First-principles data

As measured, CrF3 (rhombohedral, R-3c) has a density of 3.8 g/cm³. Within r2SCAN+U, tetragonal CrF3 [P4_2/mnm] is found to have a density of 3.85 g/cm³ and a formation energy ΔEcp relative to the most competing phases of 37 meV atom⁻¹.
Within r²SCAN, hexagonal PuNiAl [P-62m] is found to have a density of 10.27 g/cm³, a formation energy ΔEcp relative to the most competing phases of 13 meV atom⁻¹, a crystal binding energy relative to isolated atoms of 4.30 eV atom⁻¹ and an electronic density of states at the Fermi level N(EF) of 0.79 per eV per atom.
Li2ReO3 [C2/m] was studied in r²SCAN, where its density equals 7.99 g/cm³, its formation energy ΔEcp relative to the most competing phases equals 20 meV atom⁻¹ and its crystal binding energy relative to isolated atoms equals 5.15 eV atom⁻¹.
orthorhombic WMnP [Pnma] was studied in r²SCAN, where its density equals 11.90 g/cm³, its formation energy ΔEcp relative to the most competing phases equals 109 meV atom⁻¹, its crystal binding energy relative to isolated atoms equals 5.17 eV atom⁻¹ and its electronic density of states at the Fermi level N(EF) equals 0.63 per eV per atom.
Within r2SCAN+rVV10, rhombohedral Li3YI6 [R-3] is found to have a density of 4.44 g/cm³, a formation energy ΔEcp relative to the most competing phases of 5 meV atom⁻¹ and a crystal binding energy relative to isolated atoms of 3.26 eV atom⁻¹.
Within r²SCAN, rhombohedral ScMg2Ni6B2P [R-3m] is found to have a density of 5.98 g/cm³, a formation energy ΔEcp relative to the most competing phases of 33 meV atom⁻¹, a crystal binding energy relative to isolated atoms of 4.79 eV atom⁻¹ and an electronic density of states at the Fermi level N(EF) of 0.44 per eV per atom.
When SnSe (Pnma) is measured, the density is 6.17 g/cm³ (273 K) and the cohesive energy is 619 kJ/mol (heats of formation). Within r²SCAN, alpha-SnSe [Pnma] is found to have a density of 5.80 g/cm³, a formation energy ΔEcp relative to the most competing phases of -94 meV atom⁻¹ and a crystal binding energy relative to isolated atoms of 3.35 eV atom⁻¹.
Within r²SCAN, monoclinic K2B2S3O13 [C2] is found to have a density of 2.53 g/cm³, a formation energy ΔEcp relative to the most competing phases of 42 meV atom⁻¹ and a crystal binding energy relative to isolated atoms of 4.85 eV atom⁻¹.
tetragonal BaPa2O6 [P4/mmm] was studied in r²SCAN, where its density equals 7.06 g/cm³, its formation energy ΔEcp relative to the most competing phases equals -11 meV atom⁻¹ and its crystal binding energy relative to isolated atoms equals 7.25 eV atom⁻¹.
trigonal Li8SnAs [P-3m1] was studied in GGA-PBE, where its density equals 2.39 g/cm³, its crystal binding energy relative to isolated atoms equals 2.35 eV atom⁻¹ and its electronic density of states at the Fermi level N(EF) equals 0.17 per eV per atom.
Within GGA-PBE, triclinic Na5LiO3 [P-1] is found to have a density of 2.24 g/cm³, a formation energy ΔEcp relative to the most competing phases of 38 meV atom⁻¹ and a crystal binding energy relative to isolated atoms of 3.09 eV atom⁻¹.
triclinic ReSeS [P-1] was studied in vdW-DF3-opt2, where its density equals 8.42 g/cm³ and its formation energy ΔEcp relative to the most competing phases equals 22 meV atom⁻¹.
Within GGA-PBEsol, orthorhombic Li2CuAsO4 [Pmn2_1] is found to have a density of 4.13 g/cm³.
Measurements on B2O3 (amorphous) find a density of 1.81 g/cm³ (quenched glass). Measurements on B2O3 (phase not stated) find a cohesive energy of 6.467 eV per atom (heats of formation). Within r2SCAN+rVV10, orthorhombic B2O3 [Cmcm] is found to have a density of 2.44 g/cm³, a formation energy ΔEcp relative to the most competing phases of 45 meV atom⁻¹ and a crystal binding energy relative to isolated atoms of 6.77 eV atom⁻¹.
Within GGA-PBE, Cs3AcCl6 [P21/c] is found to have a density of 3.21 g/cm³, a formation energy ΔEcp relative to the most competing phases of 10 meV atom⁻¹ and a crystal binding energy relative to isolated atoms of 3.69 eV atom⁻¹.
In the lab, Bi2O3 (P21/c) shows a cohesive energy of 1735.6 kJ/mol, or 3.5977 eV per atom (298 K, enthalpy of atomisation at 298.15 K). In the lab, Bi2O3 (phase not stated) shows a density of 9.044 g/cm³ (from fused basic nitrate). orthorhombic Bi2O3 [Pnma] was studied in r²SCAN, where its density equals 10.10 g/cm³, its formation energy ΔEcp relative to the most competing phases equals 110 meV atom⁻¹ and its crystal binding energy relative to isolated atoms equals 3.79 eV atom⁻¹.
Within r²SCAN, tetragonal Pr2Fe3Co6Si9 [I4/mmm] is found to have a density of 6.80 g/cm³, a formation energy ΔEcp relative to the most competing phases of 27 meV atom⁻¹ and an electronic density of states at the Fermi level N(EF) of 0.43 per eV per atom.
Within GGA-PBE, TbCrO3 [Pnma] is found to have a density of 7.70 g/cm³ and a formation energy ΔEcp relative to the most competing phases of -38 meV atom⁻¹.
Within r²SCAN, C14 Mo2Co3Si is found to have a density of 9.22 g/cm³, a crystal binding energy relative to isolated atoms of 5.20 eV atom⁻¹ and an electronic density of states at the Fermi level N(EF) of 1.00 per eV per atom.
orthorhombic CePdSn [Pnma] was studied in r²SCAN, where its density equals 8.51 g/cm³, its formation energy ΔEcp relative to the most competing phases equals -97 meV atom⁻¹, its crystal binding energy relative to isolated atoms equals 4.71 eV atom⁻¹ and its electronic density of states at the Fermi level N(EF) equals 0.84 per eV per atom.
triclinic Co3O5 [P-1] was studied in r2SCAN+rVV10, where its density equals 6.19 g/cm³, its formation energy ΔEcp relative to the most competing phases equals 27 meV atom⁻¹ and its crystal binding energy relative to isolated atoms equals 4.94 eV atom⁻¹.
cubic Os3Al3Si4 [Im-3m] was studied in GGA-PBE, where its density equals 7.91 g/cm³, its formation energy ΔEcp relative to the most competing phases equals 161 meV atom⁻¹, its crystal binding energy relative to isolated atoms equals 5.65 eV atom⁻¹ and its electronic density of states at the Fermi level N(EF) equals 0.38 per eV per atom.
half-Heusler YPdBi was studied in r2SCAN+rVV10, where its density equals 9.11 g/cm³, its formation energy ΔEcp relative to the most competing phases equals -143 meV atom⁻¹ and its crystal binding energy relative to isolated atoms equals 4.83 eV atom⁻¹.
hexagonal TmAg4Al [P6_3mc] was studied in r²SCAN, where its density equals 9.40 g/cm³ and its electronic density of states at the Fermi level N(EF) equals 0.178 per eV per atom.
Within r²SCAN, tetragonal Ni2BeH [P-4m2] is found to have a density of 6.83 g/cm³, a formation energy ΔEcp relative to the most competing phases of 23 meV atom⁻¹, a crystal binding energy relative to isolated atoms of 4.08 eV atom⁻¹ and an electronic density of states at the Fermi level N(EF) of 0.32 per eV per atom.
cubic TaVW2 [Fm-3m] was studied in r²SCAN, where its density equals 15.89 g/cm³, its crystal binding energy relative to isolated atoms equals 7.18 eV atom⁻¹ and its electronic density of states at the Fermi level N(EF) equals 0.81 per eV per atom.
trigonal CrZnAsSe [P3m1] was studied in r²SCAN, where its density equals 5.68 g/cm³, its formation energy ΔEcp relative to the most competing phases equals 171 meV atom⁻¹, its crystal binding energy relative to isolated atoms equals 3.05 eV atom⁻¹ and its electronic density of states at the Fermi level N(EF) equals 0.18 per eV per atom.
Within r2SCAN+rVV10, cubic antiperovskite Mg3PN is found to have a density of 2.76 g/cm³, a formation energy ΔEcp relative to the most competing phases of 14 meV atom⁻¹ and a crystal binding energy relative to isolated atoms of 3.67 eV atom⁻¹.
Within r²SCAN, rhombohedral Co3V3O8 [R-3m] is found to have a density of 5.27 g/cm³, a formation energy ΔEcp relative to the most competing phases of 9 meV atom⁻¹, a crystal binding energy relative to isolated atoms of 5.67 eV atom⁻¹ and an electronic density of states at the Fermi level N(EF) of 0.46 per eV per atom.
Within GGA-PBE, tetragonal Li3Mn2GeP [P4mm] is found to have a density of 3.78 g/cm³, a formation energy ΔEcp relative to the most competing phases of 90 meV atom⁻¹, a crystal binding energy relative to isolated atoms of 3.20 eV atom⁻¹ and an electronic density of states at the Fermi level N(EF) of 0.15 per eV per atom.
When P4S10 (P-1) is measured, the density is 2.03 g/cm³ (298 K). triclinic P4S10 [P-1] was studied in r2SCAN+D4, where its density equals 2.08 g/cm³ and its formation energy ΔEcp relative to the most competing phases equals -8 meV atom⁻¹.
Within r2SCAN+rVV10, orthorhombic CrBrCl [Pmn2_1] is found to have a density of 3.82 g/cm³ and a crystal binding energy relative to isolated atoms of 3.38 eV atom⁻¹.